Simulation summary

1. AgAs2Ga3Se2 (space group P-4m2, #115): r²SCAN average QTAIM charge of Ag 0.34 e, average QTAIM charge of Ga 0.87 e, average QTAIM charge of As -0.75 e, average QTAIM charge of Se -0.73 e
2. Zn4Al5 (space group I4/mmm): r²SCAN absorption cross section per particle volume (C_abs/V) for a small sphere immersed in water, 400 to 700 nm 4.5 μm²/μm³, absorption cross section per particle volume (C_abs/V) for a small sphere immersed in water, 700 to 1350 nm 1.1 μm²/μm³
3. YIr2Si4 (space group Pnma): r²SCAN reflectivity (450 nm) 43 %, reflectivity (550 nm) 42 %, reflectivity (633 nm) 41 %, reflectivity (650 nm) 41 %
4. F3OSb (space group Imma, #74): r2SCAN+rVV10 ΔHf -2.08 eV atom⁻¹
5. Fe10GaAl5 (space group I422): r²SCAN Fe 3d partial density of states at the Fermi level per eV per Fe atom 0.53, Ga 4s partial density of states at the Fermi level per eV per Ga atom 0.023, Ga 4p partial density of states at the Fermi level per eV per Ga atom 0.17, Al 3p partial density of states at the Fermi level per eV per Al atom 0.21
6. IrLa6Rh2 (space group P21/c, #14): r²SCAN number of electrons in occupied 5d states per Ir atom 7.9, occupied Ir 5d band center relative to the Fermi level -3.05 eV
7. MoSi6V2 (space group C222, #21): r²SCAN volume dependence of the magnetic moment, ∂ln m/∂ln V 15.6, bulk modulus of elasticity 194 GPa
8. La2Rh2AsPO2 (space group P4mm): r²SCAN O 2p partial density of states at the Fermi level per eV per O atom 0.028
9. CaRh6Se8 (space group R-3, #148): r²SCAN reflectivity (450 nm) 44 %, reflectivity (550 nm) 47 %, reflectivity (633 nm) 50 %, reflectivity (650 nm) 50 %
10. CaIn2Pd (space group Cmcm, #63): r²SCAN unscreened Drude ħω_p 4.86 eV, minimum unscreened plasma energy over polarizations 4.16 eV, lowest plasmon energy 11.78 eV, plasmonic quality factor −ε1/ε2 at 633 nm 0.23, solar absorptance αs (opaque) 39 %, VLT (10 nm film) 28 %
11. La2PdGa3 (space group P63/mmc): r²SCAN calculated band-gap energy 0.00 eV
12. InSc2Se6Tl3 (space group C2/m, #12): r2SCAN+rVV10 ΔHf -1.17 eV atom⁻¹
13. Y5Ni2Al3 (space group Cmcm): r²SCAN absorption cross section per particle volume (C_abs/V) for a small sphere immersed in water, 400 to 700 nm 19 μm²/μm³, absorption cross section per particle volume (C_abs/V) for a small sphere immersed in water, 700 to 1350 nm 6.1 μm²/μm³
14. BaMgSn6 (space group P4/mmm, #123): r²SCAN ε2 at 3 eV excluding the intraband (Drude) term 17, ε2 at 5 eV excluding the intraband (Drude) term 5.6
15. Cr8FeMn3O16 (space group Cm, #8): r2SCAN+U electron band mass 1.10 m0
16. AgPt(PO4)2 (space group P-1): r²SCAN absolute value of the spin moment μS at the Ag site (SOC included) 0.22 μ_B, spin contribution to the total magnetic moment with SOC 0.88 μB per formula unit